compound, case, theory, remark, result
reaction Ni(dmap)2* → Ni(dmap)* + dmap* on Ni/Si-terminated NiSi(111) precovered with 5.2 Cl per nm², "1.54 nm² cell, dmap: 1-dimethylamino-2-propoxide", harmonic transition-state theory on optB88-vdW//rev-vdW-DF2, "the same calculation in rev-vdW-DF2 missed its lab check on clean surfaces' barriers; the layer rearranges into a higher form than its reference, and a lower one may exist; the search may have missed a lower arrangement of the layer; a lower path may have been missed; may be too fast, as any rise to the separated fragments isn't counted", "log10 of the forward rate constant in s⁻¹ (200 °C) 9.5; log10 of the forward rate constant in s⁻¹ (300 °C) 10.1; log10 of the forward rate constant in s⁻¹ (400 °C) 10.6; log10 of the reaction probability per collision from the gas (300 °C, if the layer doesn't block it) 0.0"
Ni(tmeda)Cl₂* + AlH(CH₃)₂* → Ni(tmeda)Cl* + AlH(CH₃)₂Cl* on Al-terminated NiAl(100), tmeda: tetramethylethylenediamine, harmonic transition-state theory on optB88-vdW//rev-vdW-DF2, "the same calculation in rev-vdW-DF2 missed its lab check on barriers; the barrier may be far too high, as the path may not begin at the reactant's lowest pose; only an estimate, as no saddle converged", "log10 of the forward rate constant in s⁻¹ (200 °C, per site at unit coverages) 8.9; log10 of the forward rate constant in s⁻¹ (300 °C, per site at unit coverages) 9.4; log10 of the forward rate constant in s⁻¹ (400 °C, per site at unit coverages) 9.8"
"H-loss step SiHBr₂* → SiBr₂* + H* on the ScSi(010) slab (Sc/Si-terminated, bulk cell edges c < a < b)", -, harmonic transition-state theory on rev-vdW-DF2, "this method missed its lab check on barriers; an adsorbate has partly split; only an estimate, as no saddle converged", log10 of the forward rate constant in s⁻¹ (200 °C) 11.8; log10 of the forward rate constant in s⁻¹ (300 °C) 12.1; log10 of the forward rate constant in s⁻¹ (400 °C) 12.3
elementary step Mo(cyclo[CCHCHCHCHCH])(ads) → Mo(ads) + cyclo[CCHCHCHCHCH](ads) on Mo(321) at an C precoverage of 7.2 nm⁻², surface cell area 1.11 nm², harmonic transition-state theory on optB88-vdW//rev-vdW-DF2, "the same calculation in rev-vdW-DF2 missed its lab check on clean surfaces' barriers; the surface itself rearranges; the layer rearranges into a higher form than its reference, and a lower one may exist; the barrier may be far too high, as the path may not begin at the reactant's lowest pose", log10 of the forward rate constant in s⁻¹ (200 °C) -4.2; log10 of the forward rate constant in s⁻¹ (300 °C) -1.0; log10 of the forward rate constant in s⁻¹ (400 °C) 1.2
CH₃CCH* dissociation to CH₂CCH* + H* at the (100) surface of iridium, -, harmonic transition-state theory on rev-vdW-DF2, this method missed its lab check on barriers, "log10 of the forward rate constant in s⁻¹ (200 °C) 7.1; log10 of the forward rate constant in s⁻¹ (300 °C) 8.1; log10 of the forward rate constant in s⁻¹ (400 °C) 8.8; log10 of the backward rate constant in s⁻¹ (300 °C, per site at unit coverages) 6.3; log10 of the reaction probability per collision from the gas (300 °C) 0.0"
CH₃N(CH)CH* fragmentation step giving CH₃NCH* + CH* on an Pt(111) slab, -, harmonic transition-state theory on r²SCAN+rVV10//rev-vdW-DF2, the same calculation in rev-vdW-DF2 missed its lab check on barriers, "log10 of the forward rate constant in s⁻¹ (200 °C) 2.5; log10 of the forward rate constant in s⁻¹ (300 °C) 4.5; log10 of the forward rate constant in s⁻¹ (400 °C) 6.0; log10 of the backward rate constant in s⁻¹ (300 °C, per site at unit coverages) -1.6"
the reaction vtms* → Si(CH3)2(CHCH2)* + CH3* on Al/Cu-terminated θ-CuAl2(101), "vtms: vinyltrimethylsilane, SiC5H12", harmonic transition-state theory on r²SCAN+rVV10//rev-vdW-DF2, the same calculation in rev-vdW-DF2 missed its lab check on barriers, "log10 of the forward rate constant in s⁻¹ (200 °C) -0.4; log10 of the forward rate constant in s⁻¹ (300 °C) 2.0; log10 of the forward rate constant in s⁻¹ (400 °C) 3.7; log10 of the backward rate constant in s⁻¹ (300 °C, per site at unit coverages) 1.9; log10 of the reaction probability per collision from the gas (300 °C) -7.3"
reaction Rh(EtCp)(cod)* → Rh(EtCp)* + cod* on Rh(211) precovered with 11.2 H per nm², "1.78 nm² cell, cod: 1,5-cyclooctadiene", harmonic transition-state theory on r²SCAN+rVV10//rev-vdW-DF2, "the same calculation in rev-vdW-DF2 missed its lab check on clean surfaces' barriers; an adsorbate's ring lies on the surface, and has nearly left its metal; the barrier may be too high, as the path starts above the reactants' lowest state; a lower path, on which other bonds change too, may exist; DFT didn't follow the whole path; the slab's lower magnetic state isn't used; may be too fast, as any rise to the separated fragments isn't counted", log10 of the forward rate constant in s⁻¹ (200 °C) -2.4; log10 of the forward rate constant in s⁻¹ (300 °C) 0.3; log10 of the forward rate constant in s⁻¹ (400 °C) 2.2
the reaction Ru(cyclo[CCHCHCHCHCH])(tmm)* → Ru(tmm)* + cyclo[CCHCHCHCHCH]* on Ru(0001), tmm: trimethylenemethane, harmonic transition-state theory on optB88-vdW//rev-vdW-DF2, "the same calculation in rev-vdW-DF2 missed its lab check on barriers; an adsorbate's ring lies on the surface, and has nearly left its metal", log10 of the forward rate constant in s⁻¹ (200 °C) 4.5; log10 of the forward rate constant in s⁻¹ (300 °C) 6.0; log10 of the forward rate constant in s⁻¹ (400 °C) 7.0
the reaction HCN* → CN* + H* on Al/Ru-terminated RuAl(110), -, harmonic transition-state theory on rev-vdW-DF2, this method missed its lab check on barriers, "log10 of the forward rate constant in s⁻¹ (200 °C) 4.5; log10 of the forward rate constant in s⁻¹ (300 °C) 6.2; log10 of the forward rate constant in s⁻¹ (400 °C) 7.3; log10 of the backward rate constant in s⁻¹ (300 °C, per site at unit coverages) 6.2; log10 of the reaction probability per collision from the gas (300 °C) 0.0"
the reaction CH2C(C)CH2* → CH2C(C)CH* + H* on Al-terminated D023-ZrAl3(110), -, harmonic transition-state theory on rev-vdW-DF2, this method missed its lab check on barriers, "log10 of the forward rate constant in s⁻¹ (200 °C) 0.3; log10 of the forward rate constant in s⁻¹ (300 °C) 2.5; log10 of the forward rate constant in s⁻¹ (400 °C) 4.1; log10 of the backward rate constant in s⁻¹ (300 °C, per site at unit coverages) 2.1"
reaction H2O* + O* → 2 OH* on Si-terminated HfSi(210) (axes b < c < a), -, harmonic transition-state theory on RPBE//rev-vdW-DF2, -, "log10 of the forward rate constant in s⁻¹ (200 °C, per site at unit coverages) 7.4; log10 of the forward rate constant in s⁻¹ (300 °C, per site at unit coverages) 8.2; log10 of the forward rate constant in s⁻¹ (400 °C, per site at unit coverages) 8.8; log10 of the backward rate constant in s⁻¹ (300 °C, per site at unit coverages) 6.0"
reaction SiCH3* → CH3* + Si* on Si-terminated NiSi2(111) precovered with 5.2 CH3 per nm², surface cell area 1.15 nm², harmonic transition-state theory on r²SCAN+rVV10//rev-vdW-DF2, the same calculation in rev-vdW-DF2 missed its lab check on clean surfaces' barriers, "log10 of the forward rate constant in s⁻¹ (200 °C) 0.4; log10 of the forward rate constant in s⁻¹ (300 °C) 2.5; log10 of the forward rate constant in s⁻¹ (400 °C) 4.1; log10 of the backward rate constant in s⁻¹ (300 °C, per site at unit coverages) 1.6"
reaction SiH3Cl* → SiH3* + Cl* on Si-terminated C54-TiSi2(111) precovered with 3.9 (Cp) per nm², surface cell area 1.82 nm², harmonic transition-state theory on RPBE//rev-vdW-DF2, "the layer has a lower arrangement that the search missed; the surface itself rearranges; DFT didn't follow the whole path; the reactant is unbound in this method, so this means little", log10 of the forward rate constant in s⁻¹ (200 °C) -4.8; log10 of the forward rate constant in s⁻¹ (300 °C) -2.0; log10 of the forward rate constant in s⁻¹ (400 °C) -0.1
the reaction CH2N(CH)CH2CH2N* → CHN(CH)CH2CH2N* + H* on Co/Si-terminated CoSi2(110), -, harmonic transition-state theory on r²SCAN+rVV10//rev-vdW-DF2, the same calculation in rev-vdW-DF2 missed its lab check on barriers, "log10 of the forward rate constant in s⁻¹ (200 °C) 9.7; log10 of the forward rate constant in s⁻¹ (300 °C) 10.4; log10 of the forward rate constant in s⁻¹ (400 °C) 10.9; log10 of the backward rate constant in s⁻¹ (300 °C, per site at unit coverages) 8.9"
the reaction Ni(CH2CHCH2)(Cp)* → Ni(CH2CHCH2)* + (Cp)* on Ni-terminated δ-Ni2Si(100) (axes b < a < c) precovered with 7.6 H per nm², 1.05 nm² cell, harmonic transition-state theory on RPBE//rev-vdW-DF2, "the layer rearranges into a higher form than its reference, and a lower one may exist; an adsorbate's ring lies on the surface, and has nearly left its metal; may be too fast, as any rise to the separated fragments isn't counted; the reactant is unbound in this method, so this means little", log10 of the forward rate constant in s⁻¹ (200 °C) 12.6; log10 of the forward rate constant in s⁻¹ (300 °C) 12.8; log10 of the forward rate constant in s⁻¹ (400 °C) 12.8
Ti(C₆H₆)* dissociation to Ti* + C₆H₆* over Si/Ti-terminated Ti₅Si₃(0001), -, harmonic transition-state theory on RPBE//rev-vdW-DF2, the program warned about an electronic state, "log10 of the forward rate constant in s⁻¹ (200 °C) 1.6; log10 of the forward rate constant in s⁻¹ (300 °C) 3.6; log10 of the forward rate constant in s⁻¹ (400 °C) 5.0; log10 of the backward rate constant in s⁻¹ (300 °C, per site at unit coverages) 7.7"
reaction Cu(acac)* → Cu(CH3C(O)CHC(CH2)O)* + H* on Al/Cu-terminated η2-CuAl(001) (axes b < c < a), acac: acetylacetonate, harmonic transition-state theory on RPBE//rev-vdW-DF2, -, "log10 of the forward rate constant in s⁻¹ (200 °C) 4.7; log10 of the forward rate constant in s⁻¹ (300 °C) 6.2; log10 of the forward rate constant in s⁻¹ (400 °C) 7.3; log10 of the backward rate constant in s⁻¹ (300 °C, per site at unit coverages) 2.9"
scission of surface-bound Hf(NH₂)F₂ into surface-bound HfF₂ and NH₂ on the Hf/N termination of HfN(100), -, harmonic transition-state theory on rev-vdW-DF2, this method missed its lab check on barriers, "log10 of the forward rate constant in s⁻¹ (200 °C) 1.2; log10 of the forward rate constant in s⁻¹ (300 °C) 3.2; log10 of the forward rate constant in s⁻¹ (400 °C) 4.5; log10 of the backward rate constant in s⁻¹ (300 °C, per site at unit coverages) 9.0"
reaction Zr(CH3O)(MeCp)(CH3)* → Zr(MeCp)(CH3)* + CH3O* on Si-terminated ZrSi2(021) (axes c < a < b), -, harmonic transition-state theory on r²SCAN+rVV10//rev-vdW-DF2, the same calculation in rev-vdW-DF2 missed its lab check on barriers, "log10 of the forward rate constant in s⁻¹ (200 °C) 4.9; log10 of the forward rate constant in s⁻¹ (300 °C) 6.3; log10 of the forward rate constant in s⁻¹ (400 °C) 7.3; log10 of the backward rate constant in s⁻¹ (300 °C, per site at unit coverages) 3.2"
"dissociation of adsorbed SiH₃CH₃ into adsorbed SiH₂CH₃ and H on the I-covered, Si-terminated Mo₃Si(110) surface (5.9 I nm⁻²)", surface cell area 1.35 nm², harmonic transition-state theory on optB88-vdW//rev-vdW-DF2, "the same calculation in rev-vdW-DF2 missed its lab check on clean surfaces' barriers; the layer rearranges into a higher form than its reference, and a lower one may exist; getting through the layer probably has a higher barrier", "log10 of the forward rate constant in s⁻¹ (200 °C) 4.0; log10 of the forward rate constant in s⁻¹ (300 °C) 5.1; log10 of the forward rate constant in s⁻¹ (400 °C) 5.9; log10 of the backward rate constant in s⁻¹ (300 °C, per site at unit coverages) 11.6; log10 of the reaction probability per collision from the gas (300 °C, if the layer doesn't block it) -7.2"
splitting of Al(C₂H₅)₂F* into Al(C₂H₅)F* and C₂H₅* on the Ni₂Al₃(10-11) surface with aluminum as the outermost layer, -, harmonic transition-state theory on rev-vdW-DF2, this method missed its lab check on barriers, "log10 of the forward rate constant in s⁻¹ (200 °C) 9.0; log10 of the forward rate constant in s⁻¹ (300 °C) 9.5; log10 of the forward rate constant in s⁻¹ (400 °C) 9.9; log10 of the backward rate constant in s⁻¹ (300 °C, per site at unit coverages) 7.1; log10 of the reaction probability per collision from the gas (300 °C) 0.0"
SiH₃N(CH₃)₂(a) → SiH₂N(CH₃)₂(a) + H(a) on Si-terminated t-MoSi₂(112) predosed to a coverage of 8.1 Cl atoms/nm², surface cell area 1.24 nm², harmonic transition-state theory on rev-vdW-DF2, "this method missed its lab check on clean surfaces' barriers; the surface itself rearranges; the layer has a lower arrangement that the search missed; the saddle has no imaginary mode on a rigid slab; may include a further rebuilding of the surface; may be too fast, as any rise to the separated fragments isn't counted", log10 of the forward rate constant in s⁻¹ (200 °C) -4.7; log10 of the forward rate constant in s⁻¹ (300 °C) -1.9; log10 of the forward rate constant in s⁻¹ (400 °C) 0.1
"elementary step CH₃* → CH₂* + H* on the Si-precovered (15.8 per nm²) Si-terminated PtSi(011) surface, axes b < a < c", surface cell area 1.58 nm², harmonic transition-state theory on RPBE//rev-vdW-DF2, "the surface itself rearranges; the layer rearranges into a lower form than its reference; the barrier may be too high, as the path starts above the reactants' lowest state; the search may have missed a lower arrangement of the layer", log10 of the forward rate constant in s⁻¹ (200 °C) -10.8; log10 of the forward rate constant in s⁻¹ (300 °C) -6.7; log10 of the forward rate constant in s⁻¹ (400 °C) -3.8